Calculated properties

Crystal  Case  Theory  Remark  Result
amorphous Al2O3 with 7.2 OH/nm²  reaction [C2H2N3]H* + MoCl5 → [C2H2N3]MoCl4* + HCl at a full inhibitor layer of 1,2,4-triazole (bound by triazole + OH* → C2H2N3* + H2O; 2.7 per nm²), cell footprint 1.11 nm², gas pressure set to 10 Pa  transition-state theory on r²SCAN+rVV10  not checked against measurements; one patch of a glass that a learned potential made; the slab has a lower form; with estimated vibrations  log10(net TOF / s⁻¹) at 250 °C, without competing reactions -14.8; log10(net TOF / s⁻¹) at 400 °C, without competing reactions -9.6; log10(net TOF / s⁻¹) at 550 °C, without competing reactions -7.9
clean Ru(0001) surface  reaction [C4H9S]* + HfI4 → I* + [C4H9S]HfI3 at a full inhibitor layer of butanethiol (bound by BuSH → C4H9S* + ½ H2; 5.7 per nm²), less one molecule per cell,, cell footprint 1.57 nm², gas pressure set to 10 Pa  transition-state theory on rev-vdW-DF2//r²SCAN+rVV10  not checked against measurements; a lower path may exist; from a constrained structure, not a true saddle; the separated products may be too high; the top may be a constrained point on the way into the layer; with estimated vibrations  log10(net TOF / s⁻¹) at 150 °C, without competing reactions -17.6; log10(net TOF / s⁻¹) at 250 °C, without competing reactions -14.5; log10(net TOF / s⁻¹) at 350 °C, without competing reactions -12.3
amorphous SiO2 with 4.1 OH/nm²  reaction Ru(dmbd)(CO)3 → Ru(dmbd)(CO)2* + CO (Ru(dmbd)(CO)3 = tricarbonyl(2,3-dimethylbutadiene)ruthenium) at a full inhibitor layer of (dimethylamino)trimethylsilane (bound by SiMe3(NMe2) + H* → SiC3H9* + C2H7N; 2.8 per nm²), less one molecule per cell,, cell footprint 1.45 nm², gas pressure set to 10 Pa  transition-state theory on rev-vdW-DF2//r²SCAN+rVV10  not checked against measurements; a spectator ligand has slipped on or left its metal; from a constrained structure, not a true saddle; one patch of a glass that a learned potential made; the constraint may raise the top; the slab has a lower form; the true top may be higher; with estimated vibrations  log10(net TOF / s⁻¹) at 150 °C, without competing reactions -33.0; log10(net TOF / s⁻¹) at 250 °C, without competing reactions -27.4; log10(net TOF / s⁻¹) at 350 °C, without competing reactions -23.5
β-Si3N4(0001) with 6.0 × 10¹⁴ cm⁻² OH and 6.0 × 10¹⁴ cm⁻² NH  reaction O-[C4H12NSi]* + MoO2Cl2 → O-MoOCl2(O[C4H12NSi])* at a full inhibitor layer of bis(dimethylamino)dimethylsilane (bound by SiMe2(NMe2)2 + H* → SiC4H12N* + C2H7N; 2.0 per nm²), less one molecule per cell,, cell footprint 1.50 nm², gas pressure set to 10 Pa  transition-state theory on optB88-vdW//r²SCAN+rVV10  not checked against measurements; the product can fall back, so it assumes a further step that takes 1 s; the slab has a lower form; with estimated vibrations  log10(net TOF / s⁻¹) at 250 °C, without competing reactions -13.2; log10(net TOF / s⁻¹) at 400 °C, without competing reactions -10.3; log10(net TOF / s⁻¹) at 550 °C, without competing reactions -9.8
amorphous HfO2 with 6.7 OH per nm²  reaction [C2H2N3]* + Hf(NMe2)4 → NMe2* + [C2H2N3]Hf(NMe2)3* (Hf(NMe2)4 = tetrakis(dimethylamido)hafnium) at a full inhibitor layer of 1,2,4-triazole (bound by triazole + OH* → C2H2N3* + H2O; 4.2 per nm²), 1.19 nm² cell, gas at 10 Pa  transition-state theory on HSE06-D3(BJ)//r²SCAN+rVV10  not checked against measurements; an unconfirmed saddle; one patch of a glass that a learned potential made; the product can fall back, so it assumes a further step that takes 1 s; with estimated vibrations  log10(net TOF / s⁻¹) at 150 °C, without competing reactions -10.1; log10(net TOF / s⁻¹) at 250 °C, without competing reactions -12.2; log10(net TOF / s⁻¹) at 350 °C, without competing reactions -13.6
bare W(110)  reaction HfCl4 → HfCl3* + Cl* at a full inhibitor layer of C6H6 (bound by C6H6 → C6H5* + ½ H2; 2.7 per nm²), 1.48 nm² cell, gas at 10 Pa  transition-state theory on optB88-vdW//r²SCAN+rVV10  not checked against measurements; from a constrained structure, not a true saddle; the product can fall back, so it assumes a further step that takes 1 s; the top may be a constrained point on the way into the layer; with estimated vibrations  log10(net TOF / s⁻¹) at 150 °C, without competing reactions -9.5; log10(net TOF / s⁻¹) at 250 °C, without competing reactions -10.4; log10(net TOF / s⁻¹) at 350 °C, without competing reactions -10.9
clean Co(0001) surface  reaction Ru(EtCp)2 → C14H17Ru* + H* (by C-H scission; Ru(EtCp)2 = bis(ethylcyclopentadienyl)ruthenium), cell footprint 0.84 nm², gas pressure set to 10 Pa  transition-state theory on rev-vdW-DF2//r²SCAN+rVV10  this method missed its lab check on sticking probabilities; a lower, reacted state exists; assumes that the H is carried off; crowded by its periodic images; the saddle may be that of another motion; with estimated vibrations  log10(net TOF / s⁻¹) at 150 °C, without competing reactions 3.8; log10(net TOF / s⁻¹) at 250 °C, without competing reactions 3.0; log10(net TOF / s⁻¹) at 350 °C, without competing reactions 2.3; log10(net TOF / s⁻¹) at 450 °C, without competing reactions 1.9
clean Cu(111) surface  reaction Hf(NMe2)4 → C8H23HfN4* + H* (by C-H scission; Hf(NMe2)4 = tetrakis(dimethylamido)hafnium) at a full inhibitor layer of methanethiol (bound by MeSH → CH3S* + ½ H2; 6.1 per nm²), cell footprint 1.48 nm², gas pressure set to 10 Pa  transition-state theory on rev-vdW-DF2//r²SCAN+rVV10  not checked against measurements; an unconfirmed saddle; assumes that the H is carried off; other bonds change too; the inhibitors move aside, over an unknown barrier; with estimated vibrations  log10(net TOF / s⁻¹) at 150 °C, without competing reactions -22.5; log10(net TOF / s⁻¹) at 250 °C, without competing reactions -19.3; log10(net TOF / s⁻¹) at 350 °C, without competing reactions -17.0